Calculated properties

Q: What does r²SCAN give for an W atom occupying an Ni site in amorphous Ni55W45 (mean value over the sites sampled) (remark: this method missed its lab check; a learned potential made the glass; only 1 site gave a value; sites were chosen for an easy hop of the host's atom)?
A: The activation energy of the vacancy hop relative to that of Ni itself (difference in barriers minus vacancy binding) is -0.23 eV.

Q: What does rev-vdW-DF2 give for an ordered monolayer of the alcohol C10H5F17O (R-OH → RO* + H*, R = 1H,1H,2H,2H-perfluorodecyl, H* on a surface anion) on pristine MgO(100) (2-molecule cell, 3.79 molecules/nm²) (remark: this kind of calculation missed its lab check; such changes were mostly too negative; protons moved, so the layer isn't quite the equation's product)?
A: The surface-dipole contribution to the work function change on coating (vacuum-level step, no band bending) is 1.22 eV.

Q: What does r²SCAN give for an O atom (bonded to 2 In and 2 Ga; 2.96 Å from the defect) at an O vacancy holding one H (charge -1; as H on metal; the missing O was bonded to 2 Ga; nearest metals Ga at 1.4 Å, Ga at 1.7 Å, Ga at 2.6 Å, In at 2.9 Å and In at 3.5 Å) in amorphous In-Ga oxide (In:Ga = 1:2) (remark: such values missed their lab check; a learned potential made the glass; metals trap two of the electrons, and in HSE06 such forms are almost never as stable as charge +1; the sign means little, as η is near 1)?
A: The electric quadrupole coupling constant C_Q of the O-17 nucleus is -2.98 MHz and the electric-field-gradient (EFG) asymmetry η is 0.98.

Task: estimate the harmonic transition-state theory on RPBE//rev-vdW-DF2 result for NiN* dissociation to Ni* and N* on the Al-terminated Ni2Al3(10-11) surface (remark: the saddle has no imaginary mode on a rigid slab; the saddle is mainly another motion than the bond's breaking).
Answer: log10 of the rate constant of the forward reaction in s⁻¹ at 200 °C 12.6, log10 of the rate constant of the forward reaction in s⁻¹ at 300 °C 12.6, log10 of the rate constant of the forward reaction in s⁻¹ at 400 °C 12.6 and log10 of the reverse rate constant in s⁻¹ at 300 °C, per site at unit coverages -1.8

Task: estimate the r²SCAN+rVV10 result for Se on S's site beside a vacancy of S in the same plane in free-standing monolayer 2H-MoS2 (remark: a lower bound, as the guest's own compounds aren't counted; not checked against measurements).
Answer: neutral-state formation energy at Mo-rich chemical potentials, with solid selenium as the Se source 0.54 eV and neutral-state formation energy at S-rich chemical potentials, with solid selenium as the Se source 3.32 eV

Task: estimate the binary-encounter-Bethe (BEB) theory on G0W0 levels//ωB97X-D3(BJ) result for gaseous TiEt (name: ethyltitanium) (remark: not checked against measurements).
Answer: electron-impact TICS at 8 eV 0.513 Å², electron-impact TICS at 10 eV 1.52 Å², electron-impact TICS at 12 eV 2.48 Å², electron-impact TICS at 15 eV 4.20 Å², electron-impact TICS at 20 eV 6.81 Å² and electron-impact TICS at 30 eV 9.98 Å²

Task: estimate the r²SCAN+rVV10 result for the oxygen vacancy (V_O) close to the interface of SnO(001) with amorphous Al2O3 (1.7 Å into the amorphous Al2O3 from interface 1, total charge 0, reaction: the O vacancy + H2 → 2 H on its cations) (remark: one path at one site in one model; not checked against measurements).
Answer: IS energy referenced to the separated reactants, neutral site and gas-phase H2 -0.12 eV, transition-state energy, ETS, with the bare neutral site and H2 in the gas phase as the energy zero 0.65 eV and energy of the final state with respect to the neutral site plus free H2 -0.92 eV

Task: estimate the r²SCAN+rVV10 result for a substrate-free film of 4 cation layers cut parallel to (110) from crystalline TiO2 of the α-PbO2 structure type (Pbcn) (indices for (a, b, c) = (4.5, 5.5, 4.9) Å, 2 HF(ads) per 35 Å² on each side) (remark: not checked against measurements).
Answer: relative change in interlayer spacing from the bulk value for cation layers 1 and 2 (layer 1 at the surface, mean of the two faces) 0.1 % and relative change in interlayer spacing from the bulk value for cation layers 2 and 3 (layer 1 at the surface, mean of the two faces) 0.1 %

Task: estimate the LAK with a full core hole on r²SCAN geometries result for an O atom (neighbours Ga at 1.84 Å (which has 4 O), Zn at 1.94 Å (4 O), Zn at 1.97 Å (4 O), In at 2.52 Å (6 O)) in amorphous InGaZnO4 generated with a cooling rate of 270 K/ps (defect-free, melt-quenched sample 5, broadened by 1 eV, energy scale aligned to the experimental peak of ZnO) (remark: not checked against measurements; a learned potential made the glass).
Answer: O K-edge σ_abs at peak 1 of 2 1.41 Mb and O K-edge absorption cross section at the 2nd of 2 peaks 0.37 Mb

Task: estimate the RPBE//rev-vdW-DF2 result for the loss of one H atom from adsorbed H2O2 to the Ir(111) surface, leaving OOH* and H*, at a CO precoverage of 7.8 per nm² (periodic surface cell of 1.03 square nanometres) (remark: the layer rearranges into a higher form than its reference, and a lower one may exist; it binds differently on the clean surface).
Answer: transition-state destabilization relative to the clean surface, both energies referenced to the gas (positive = less stable) 0.66 eV

Q: What does r²SCAN give for the P_In–P_In pair in zincblende InP (F-43m) (most stable configuration of each charge state) (remark: one charge would lose its carrier to a band)?
A: The (0/2-) CTL above the VBM is 1.04 eV, the dε(0/-2)/dP, referenced to the VBM is 39 meV/GPa and the pressure coefficient of the (0/-2) transition level relative to the conduction band, as depth below the CBM is 47 meV/GPa.

Task: estimate the HSE06 ΔSCF on r²SCAN geometries result for an O atom (of a hydroxyl; neighbours Zn at 1.98 Å (which has 4 O), Zn at 2.01 Å (5 O), Zn at 2.14 Å (5 O); H at 0.968 Å; 0.97 Å from the defect) at interstitial H (charge -1; as a hydroxyl; nearest metals Zn at 2.2 Å, Zn at 2.3 Å, Zn at 2.4 Å, Zn at 2.4 Å and Zn at 2.5 Å) in amorphous In-Zn mixed oxide with a molar In-to-Zn ratio of 1:5 (remark: a learned potential made the glass; metals trap two of the electrons, and in HSE06 such forms are almost never as stable as charge +1; includes a lasting rearrangement of the glass; without the cell's charged background, about 0.2 eV higher per unit of positive charge).
Answer: O 1s core-level shift (CLS) from the mean O binding energy in the pristine film 0.98 eV

Task: estimate the binary-encounter-Bethe (BEB) theory on G0W0 levels//ωB97X-D3(BJ) result for gaseous InH2(AsH3) (name: (arsine)dihydridoindium) (remark: not checked against measurements).
Answer: electron impact energy at maximum σ_ion 60 eV

Task: estimate the r²SCAN on r²SCAN+rVV10 geometries result for a surface O atom (bonded to H and Si, and to Hf of the adsorbate; donating an H bond to O; 2.7 Å below the adsorbate-free surface's top heavy atom; one of 2 alike) beside intact adsorbed HfBr4 on amorphous SiO2 terminated with 2.1 OSiMe3 and 2.1 OH per nm² (surface coverage 0.69 nm⁻²) (remark: one small patch, and a learned potential made the glass; the surface is metastable, as it has a lower form).
Answer: Bader atomic charge q(O) in the electronic ground state -1.53 e and net Bader charge of the core-ionized oxygen atom, core-hole charge included -0.91 e

Q: What does transition-state theory on HSE06-D3(BJ)//r²SCAN+rVV10 give for the reaction O-H* + Al(OMe)3 → O-Al(OMe)2* + MeOH (first ligand exchange) on hydroxylated α-Al2O3(0001), with 15.3 bridging OH per nm² (computational cell spanning 1.37 nm^2) (remark: r2SCAN+rVV10 missed its lab check on barriers; the products lie above the transition state)?
A: The log10 k for the surface reaction of the adsorbed reactant (k in s⁻¹, 100 °C) is 9.4, the log10 k for the surface reaction of the adsorbed reactant (k in s⁻¹, 200 °C) is 10.2, the log10 k for the surface reaction of the adsorbed reactant (k in s⁻¹, 300 °C) is 10.7 and the log10 k for the surface reaction of the adsorbed reactant (k in s⁻¹, 400 °C) is 11.0.

Q: What does optB88-vdW//rev-vdW-DF2 give for the reaction Al(C2H5)2(EtCp)* → Al(C2H5)(EtCp)* + C2H5* on Al/Ru-terminated RuAl(110) (remark: the same calculation in rev-vdW-DF2 missed its lab check)?
A: The saddle-point energy with respect to the gaseous reactant is -2.99 eV.

Task: estimate the r²SCAN result for an O atom (bonded to 3 In and 1 Zn; 2.78 Å from the defect) (the lower in coupling of 2 such) at an O vacancy (charge 0; the missing O was bonded to 3 In; nearest metals In at 1.5 Å, In at 1.9 Å, In at 2.7 Å, In at 2.8 Å and Zn at 2.9 Å) in amorphous In-Zn mixed oxide with a molar In-to-Zn ratio of 5:1 (remark: such values missed their lab check; a learned potential made the glass).
Answer: electric quadrupole coupling constant C_Q of the O-17 nucleus 1.26 MHz and electric-field-gradient (EFG) asymmetry η 0.52

Task: estimate the binary-encounter-Bethe (BEB) theory on G0W0 levels//ωB97X-D3(BJ) result for gaseous B(OEt) (name: ethoxoboron) (remark: this method missed its lab check).
Answer: maximum total electron-impact ionization cross section 8.96 Å²

Task: estimate the HSE result for NH3 on Se's site in free-standing monolayer 2H-WSe2 (remark: a charge is only barely stable; such values missed their lab check).
Answer: (2+/1+) CTL above the VBM 0.07 eV, (2+/1+) CTL below the CBM 2.00 eV and Fermi-level position of the +2/+1 charge-state transition, with the vacuum level as zero -5.40 eV

Q: What does HSE give for an O vacancy near the interface of orthorhombic HfO2(100) on amorphous SiO2 (orthorhombic HfO2, 4.5 Å from interface 1, Hf CN = 3) (remark: one site in one model; a metastable level; this method missed its lab check; includes rebonding)?
A: The optical (-1 → -2) transition level above the o-HfO2 VBM is 6.19 eV, the relaxation energy after the vertical transition from charge -1 to -2 is 1.01 eV, the optical (-2 → -1) transition level above the o-HfO2 VBM is 4.32 eV, the relaxation energy after the vertical transition from charge -2 to -1 is 0.87 eV and the ΔQ between the relaxed geometries of charge states -1 and -2 is 6.3 amu^½ Å.

Q: What does RPBE on rescaled PBEsol geometries give for a freestanding 0.83-nm-diameter nanowire oriented along the [111] direction of Co (Fm-3m) (31 atoms per unit cell) (remark: a lower magnetic state may have been missed)?
A: The highest atom-resolved magnetic moment is 1.89 μ_B, the lowest site magnetic moment (largest moment taken as positive) is 1.70 μ_B and the net total of the atom-resolved magnetic moments (31-atom cell) is 55.75 μ_B.

Task: estimate the r²SCAN on r²SCAN+rVV10 geometries result for a C atom (bonded to O and Ru; one of 2 alike) of intact adsorbed RuCpEt(CO)2 on hydroxylated m-ZrO2(-111) at a bridging OH coverage of 4.5 nm⁻² (surface coverage 0.75 nm⁻²).
Answer: Bader atomic charge q(C) in the electronic ground state 0.95 e, net Bader charge of the core-ionized carbon atom, core-hole charge included 0.36 e and change in adsorbate Bader electron population from the ground state to the core-hole state (overestimates electron transfer) 0.11

Q: What does HSE give for interstitial O near the interface of amorphous ZrO2 on amorphous Al2O3 (3.2 Å into the amorphous ZrO2 from interface 2, bonded to 2 O at charge +2, bonded to 3 Zr at charge -2) (remark: one site in one model)?
A: The net magnetic moment (spin only) in charge state -2 is 0.00 μ_B, the length of the shortest bond formed by the O atom, with Zr, charge state -2 is 2.040 Å and the IAO atomic charge of O for the defect in charge state -2 is -0.80 e.

Q: What does r²SCAN+rVV10 give for an N atom (bonded to 2 C and Zr; one of 2 alike) of intact adsorbed Zr(NMe2)4 on clean (010)-oriented NiSi surface (Pnma convention, b shorter than a and c) (surface coverage 0.44 nm⁻²) (remark: the thin slab distorts; the surface is metastable, as it has a lower form; partly dissociated, with a bond stretched by over 18%)?
A: The minimum N–C bond length is 1.45 Å, the longest N–C bond length is 1.46 Å, the bond length d(N-Zr) is 2.06 Å and the height above the topmost non-hydrogen atom of the adsorbate-free surface is 3.5 Å.

Q: What does r²SCAN give for an O vacancy with 2 added H near the interface of Al2O3 on Ga-terminated GaAs(001) (0.1 Å into the amorphous Al2O3 from interface 1, the upper cation-terminated (001) face of GaAs against Al2O3) (remark: one site in one model; not checked against measurements)?
A: The −ΔE for the capture of 2 free H atoms, with q = -1 before and after capture is 4.81 eV.

Task: estimate the r²SCAN result for an O atom (bonded to 2 Ga and 2 Zn; 3.87 Å from the defect) at interstitial H (charge +1; as a hydroxyl; nearest metals Ga at 2.3 Å, Ga at 2.6 Å, Ga at 2.7 Å, Ga at 3.1 Å and Ga at 3.3 Å) in amorphous Ga-Zn oxide (Ga:Zn = 2:1) (remark: not checked against measurements; a learned potential made the glass; includes a lasting rearrangement of the glass; without the cell's charged background, about 0.2 eV higher per unit of positive charge; with the core hole its sign may differ).
Answer: ΔEB(O 1s, initial state) with respect to the pristine-film O average 0.95 eV and defect-induced initial-state shift in the O 1s binding energy of the same atom -0.07 eV

Q: What does r²SCAN ΔSCF on r²SCAN+rVV10 geometries give for a surface Zn atom (bonded to H, 2 F and 2 O; 0.9 Å below the adsorbate-free surface's top heavy atom) beside reacted B2H6 (rearranged) on fluorinated wurtzite ZnO(10-10) with 11.9 F per nm² (surface coverage 0.75 nm⁻²) (remark: its lab check passed, but had no case like this; the surface is metastable, as it has a lower form; its calibration, in a metal, may not carry over; other products may be lower)?
A: The Zn 2p3/2 core ionization energy (relative to the vacuum level of the surface with no adsorbate, calibrated using one experimental peak) is 1028.55 eV.

Task: estimate the harmonic transition-state theory on RPBE//rev-vdW-DF2 result for the elementary step SiH2Cl2* → SiHCl2* + H* on NbSi2(10-12) (Si termination) with CH3 pre-adsorbed at 7.8 per nm² (periodic surface cell of 1.53 square nanometres) (remark: the surface itself rearranges; it may split as it lands; the layer rearranges into a higher form than its reference, and a lower one may exist; may include a further rebuilding of the surface; the barrier may be far too high, as the top wasn't joined to the reactant; no saddle, as the path falls straight to the products; the reactant is unbound in this method, so this means little).
Answer: log10 of the rate constant of the forward reaction in s⁻¹ at 200 °C -8.4, log10 of the rate constant of the forward reaction in s⁻¹ at 300 °C -5.1 and log10 of the rate constant of the forward reaction in s⁻¹ at 400 °C -2.8

Task: estimate the ωB97M-V/C-PCM//B3LYP-D4 result for the aqueous cleavage of the Si-Si bond of Si(SiH3)2F-SiH3 (a cluster model of silicon) by acid hydrolysis with H3O⁺ (3 further explicit waters, etchant at 1 mol/L, associative path) (remark: this method missed its lab check; probably too high, as the hydronium must stay beside the bond).
Answer: G_rel of the reactant complex (RC) at 25 °C, with the infinitely separated reactants set to zero 44.7 kJ mol⁻¹, G(TS2) − G(separated reactants) for Si–Si breaking with 2 H transfers at 25 °C 198.3 kJ mol⁻¹ and G_rel of the product complex (25 °C, reference: infinitely separated reactants) -36.9 kJ mol⁻¹

Q: What does r²SCAN+rVV10 give for Sc-doped rocksalt ZnO with Sc on 12.5% of cation sites and charge-compensating cation vacancies on 6.25% (fully relaxed, single Zn39Sc6O48 SQS)?
A: The average Bader charge per Sc atom is 2.07 e, the average Bader charge per Zn atom is 1.33 e and the average Bader charge per O atom is -1.34 e.

Q: What does r²SCAN+rVV10 on rescaled PBEsol geometries give for a large monolayer-high island on the (100) surface of Ni (Fm-3m) (non-reconstructed, 0 K Wulff shape, step directions considered: [010] and [011]) (remark: this method missed its lab check)?
A: The ratio of maximum to minimum island width is 1.41, the island perimeter fraction of [010]-oriented steps is 0.0 % and the island perimeter fraction of [011]-oriented steps is 100 %.

Q: What does PBEsol ΔSCF on r²SCAN+rVV10 geometries give for an N atom (in C12H29N3Ta; bonded to 2 C and Ta; one of 2 alike) of the adsorbed product of the step N-H* + Ta(NtBu)(NEt2)3 → N-Ta(NtBu)(NEt2)2* + HNEt2 on β-Si3N4(0001) termination carrying 6.0 NH2 + 6.0 NH per nm² (surface coverage 0.67 nm⁻²) (remark: not checked against measurements; the product may have lower forms)?
A: The core-level N 1s binding-energy shift relative to N bonded to 2 C and Ta in gaseous Ta(NtBu)(NEt2)3 is -0.82 eV.